Hf2Pd3In (P-3m1) by r²SCAN → unit cell dimension a 4.646 Å, lattice constant c 11.49 Å
Ta3MnRu2 (P4/mmm) by MACE-MPA-0 (machine-learned potential) → lowest optical-branch frequency at the BZ center (negative for an imaginary mode) 60.70 cm^-1
ordered In0.125Ga0.875Se0.5S0.5 (Pm), neutral vacancy on the Se sublattice (site 2 of 4), supercell of 32 atoms by r2SCAN+D3(BJ) → computed largest energy gap near the Fermi level 0.586 eV, computed electronic gap between occupied and empty levels 0.586 eV
W2TiSi2C5 (P3m1), neutral W vacancy (site 1 of 2), 40-atom cell by PBEsol → DOS near EF (about ±0.4 eV) 0.359 states/eV per atom
ordered CoIn0.2Al0.8 (P4/mmm), (101) slab, 8.4 Å thin film by PBEsol → surface energy 2.64 J m⁻²
Ta5W4Pd (P4/mmm), neutral Ta vacancy (next to 4 Pd, 6 Ta and 4 W), 40-atom cell, from the pure elements by r2SCAN+SOC (remark: doubtful: it includes the strain energy of another functional's geometry) → formation energy E_f 2.48 eV
PdNiCu4 (P4/mmm) by HSE06 → computed band-gap energy 0.00 eV
Y2V2O7 (Fd-3m), In substituting for V, 1 in 8 by LDA → DOS near EF (about ±0.4 eV) 0.431 states/eV per atom, spin polarization ratio near the Fermi energy 93.32 %, M_tot per cell 5.981 μ_B, maximum atom-resolved spin moment 0.941 μ_B
ZrPtAl (P-62c), Ir substituting for Pt (next to 6 Al and 3 Zr), 1 in 12 by r²SCAN → unit cell dimension a 7.019 Å, lattice constant c 7.477 Å, mean dopant-site bond length (CN = 9) 2.647 Å, ΔV/V (per-atom volumes) -0.061 %
CdHgZnS3 (P2_1), (100) slab, 12.0 Å thin film by BEEF-vdW → computed band-gap energy 1.47 eV
Ca2ZrPd9 (P4/mmm), neutral vacancy on the Pd sublattice (site 2 of 4), supercell of 24 atoms by TM → DOS near EF (about ±0.4 eV) 0.615 states/eV per atom
Mg5In (Amm2), (100) slab, 6.5 Å thin film by r²SCAN → computed band-gap energy 0.00 eV
Pb3SeTe2 (Pmmn), (100) slab, 8.9 Å thin film by HSE03 → valence band maximum below the vacuum level 4.91 eV
ZrTaCo4 (F-43m) by vdW-DF-cx → DOS near EF (about ±0.4 eV) 1.441 states/eV per atom, spin polarization ratio near the Fermi energy -2.00 %, maximum atom-resolved spin moment 0.049 μ_B
ScAgGa (Immm) by HSE06 → computed band-gap energy 0.00 eV
HfPd3 (Pm-3m) by r²SCAN → unit cell dimension a 3.981 Å
β-Co2P2O7, (110) slab, 15.0 Å thin film by r2SCAN+rVV10 → valence band maximum below the vacuum level 6.32 eV
Ti4C3Bi (P6_3/mmc), As on the Bi site, doped with 25% arsenic by r²SCAN → unit cell dimension a 3.167 Å, lattice constant c 23.19 Å, mean dopant-site bond length (CN = 12) 2.889 Å, ΔV/V (per-atom volumes) -2.445 %
RhAgF6 (R-3), Au on the Ag site, substitution level 1/4 by PET-OMat-S (machine-learned potential) → ΔE_sub 1.32 eV
BaRuZnP (P4/nmm) by PBEsol → DOS near EF (about ±0.2 eV) 0.475 states/eV per atom, second-order elastic constant C11 113.5 GPa, second-order elastic constant C12 48.64 GPa, second-order elastic constant C13 29.63 GPa, second-order elastic constant C33 61.05 GPa, second-order elastic constant C44 -4.01 GPa
Sr2Cu3O5 (Cmmm) by GAM → DOS near EF (about ±0.4 eV) 0.279 states/eV per atom
LaRuIrB2 (I-4m2), (100) surface, 3.9 Å film by HSE06 → computed band-gap energy 0.00 eV
ordered LiMg0.5Zn0.5N (R3m), (11-20) slab, 8.7 Å thin film by HSE06 → electron affinity χ 2.43 eV
NiCuTe (P4/nmm), (001) surface, 5.8 Å film by HSE03 → DOS near EF (about ±0.2 eV) 0.513 states/eV per atom